Computed values

Calculations on a vacancy on the Ga site near the interface of Al2O3 and GaN (0001) (3.4 Å into the GaN from interface 1, the Ga face, (0001), of GaN against Al2O3) with TASK (remark: one site in one model; the defect moves or rebonds away from this site; includes a wider rearrangement of the stack; the same calculation in HSE06 missed its lab check) yield an ε(+3/+2) − E_VBM, GaN of 0.94 eV and an ε(+2/-3) − E_VBM, GaN of 1.29 eV. With HISS, we obtain for interstitial H near the SiO2/GaN(1-100) interface (3.5 Å into the amorphous SiO2 from interface 2, bonded to 1 O at charge +1, bonded to 1 Si at charge -1) (remark: one site in one model; its depth differs with its charge; the same calculation in HSE06 missed its lab check) an ε(+1/-1) − E_VBM, GaN of 3.42 eV. With HISS, we obtain for an Al vacancy near the interface of pseudomorphic Al0.5Ga0.5N on GaN(0001) (4.1 Å into the Al0.5Ga0.5N from interface 1, the Ga face, (0001), of GaN against Al0.5Ga0.5N, at a site bonded to 4 N) (remark: one site in one model; the defect moves or rebonds away from this site; not converged with the cell's size; the same calculation in HSE06 missed its lab check) an ε(+4/+3) − E_VBM, GaN of 0.51 eV and an ε(+3/0) − E_VBM, GaN of 1.14 eV. Calculations on near-interface V_N, Si3N4 on the polar faces of GaN (5.1 Å into the amorphous Si3N4 from interface 1, the Ga face, (0001), of GaN against Si3N4) with TASK (remark: one site in one model; a metastable level in HSE06; the glass itself may hold the carrier; includes a wider rearrangement of the stack; the carrier is trapped on other atoms nearby; its rebonding leaves an atom further out short of a bond; the same calculation in HSE06 missed its lab check) yield an ε(+3/+2) − E_VBM, GaN of 0.85 eV. Calculations on the N-decorated V_O near the interface between Al2SiO5 and GaN(0001) (0.8 Å into the amorphous Al2SiO5 from interface 1, the Ga face, (0001), of GaN against Al2SiO5) with HSE06 hybrid DFT (remark: one site in one model; a metastable level; this method missed its lab check) yield an ε(+2/+1) − E_VBM, GaN of 1.73 eV and an ε(+1/0) − E_VBM, GaN of 0.78 eV. With TASK, we obtain for V_Ga near the interface of pseudomorphic Al0.25Ga0.75N on GaN(0001) (6.2 Å into the GaN from interface 1, the Ga face, (0001), of GaN against Al0.25Ga0.75N, at a site bonded to 4 N) (remark: one site in one model; a metastable level in HSE06; the defect moves or rebonds away from this site; the same calculation in HSE06 missed its lab check) an ε(+3/+2) − E_VBM, GaN of 0.42 eV. Calculations on interstitial O near the HfO2/GaN(0001) interface (1.0 Å into the amorphous HfO2 from interface 1, the Ga face, (0001), of GaN against HfO2, bonded to 2 Ga + 1 N at charge +2, bonded to 1 Ga + 2 Hf at charge -2) with HISS (remark: one site in one model; a metastable level in HSE06; the defect moves or rebonds away from this site; its depth differs with its charge; the same calculation in HSE06 missed its lab check) yield an ε(+1/0) − E_VBM, GaN of 0.93 eV.